Simulation summary

| Compound | Case | Method | Remark | Result |
|---|---|---|---|---|
| CHOH* → HCO* + H* on the Si-terminated C54-TiSi$_{2}$(111) surface | - | harmonic transition-state theory on optB88-vdW//rev-vdW-DF2 | the same calculation in rev-vdW-DF2 missed its lab check on barriers | log10 of the forward rate constant in s⁻¹ (200 °C) 9.1; log10 of the forward rate constant in s⁻¹ (300 °C) 9.8; log10 of the forward rate constant in s⁻¹ (400 °C) 10.3; log10 of the backward rate constant in s⁻¹ (300 °C, per site at unit coverages) 1.8 |
| splitting of cyclo[CH$_{2}$CH$_{2}$CH$_{2}$CHCHCH] into cyclohexa-1,3-diene and atomic hydrogen on ruthenium (10$\bar{1}$5) (all species adsorbed) | chd: 1,3-cyclohexadiene | harmonic transition-state theory on rev-vdW-DF2 | this method missed its lab check on barriers | log10 of the forward rate constant in s⁻¹ (200 °C) 12.4; log10 of the forward rate constant in s⁻¹ (300 °C) 12.6; log10 of the forward rate constant in s⁻¹ (400 °C) 12.7; log10 of the backward rate constant in s⁻¹ (300 °C, per site at unit coverages) 7.0 |
| Langmuir–Hinshelwood reaction of TaNF$_{2}$* with H* yielding TaNF* and HF* on N-terminated epsilon-TaN(10$\bar{1}$1) | - | harmonic transition-state theory on r²SCAN+rVV10//rev-vdW-DF2 | the same calculation in rev-vdW-DF2 missed its lab check on barriers; the saddle is only one stage's, and another may be higher; freeing the products takes more than this barrier; DFT didn't follow the whole path; a reactant or product has no intact minimum | log10 of the forward rate constant in s⁻¹ (200 °C, per site at unit coverages) -21.6; log10 of the forward rate constant in s⁻¹ (300 °C, per site at unit coverages) -15.2; log10 of the forward rate constant in s⁻¹ (400 °C, per site at unit coverages) -10.7 |
| Si$_{2}$Cl$_{6}$* → SiCl$_{2}$SiCl$_{3}$* + Cl* on Co/Si-terminated CoSi(100) | - | harmonic transition-state theory on optB88-vdW//rev-vdW-DF2 | the same calculation in rev-vdW-DF2 missed its lab check on barriers | log10 of the forward rate constant in s⁻¹ (200 °C) 11.8; log10 of the forward rate constant in s⁻¹ (300 °C) 12.0; log10 of the forward rate constant in s⁻¹ (400 °C) 12.1; log10 of the reaction probability per collision from the gas (300 °C) 0.0 |
| AlHF$_{2}$* → AlF$_{2}$* + H* on Al/Ni-terminated NiAl(110) | - | harmonic transition-state theory on optB88-vdW//rev-vdW-DF2 | the same calculation in rev-vdW-DF2 missed its lab check on barriers | log10 of the forward rate constant in s⁻¹ (200 °C) 12.8; log10 of the forward rate constant in s⁻¹ (300 °C) 12.9; log10 of the forward rate constant in s⁻¹ (400 °C) 13.0; log10 of the backward rate constant in s⁻¹ (300 °C, per site at unit coverages) 11.7; log10 of the reaction probability per collision from the gas (300 °C) 0.0 |
| surface reaction N(CH$_{3}$)$_{2}$(ads) + H$_{2}$O(ads) → HN(CH$_{3}$)$_{2}$(ads) + OH(ads) on Mo(111) | - | harmonic transition-state theory on r²SCAN+rVV10//rev-vdW-DF2 | the same calculation in rev-vdW-DF2 missed its lab check on barriers | log10 of the forward rate constant in s⁻¹ (200 °C, per site at unit coverages) 9.4; log10 of the forward rate constant in s⁻¹ (300 °C, per site at unit coverages) 9.8; log10 of the forward rate constant in s⁻¹ (400 °C, per site at unit coverages) 10.1; log10 of the backward rate constant in s⁻¹ (300 °C, per site at unit coverages) 7.0 |
| surface reaction CH2CNC_ads → CH2C_ads + CN_ads over Co(0001) | - | harmonic transition-state theory on RPBE//rev-vdW-DF2 | - | log10 of the forward rate constant in s⁻¹ (200 °C) 11.0; log10 of the forward rate constant in s⁻¹ (300 °C) 11.5; log10 of the forward rate constant in s⁻¹ (400 °C) 11.8; log10 of the backward rate constant in s⁻¹ (300 °C, per site at unit coverages) 3.6 |
| the reaction CH3CH* → CH3C* + H* on Si-terminated tetragonal WSi2(112) | - | harmonic transition-state theory on optB88-vdW//rev-vdW-DF2 | the same calculation in rev-vdW-DF2 missed its lab check on barriers; the surface itself rearranges | log10 of the forward rate constant in s⁻¹ (200 °C) 6.1; log10 of the forward rate constant in s⁻¹ (300 °C) 7.3; log10 of the forward rate constant in s⁻¹ (400 °C) 8.2 |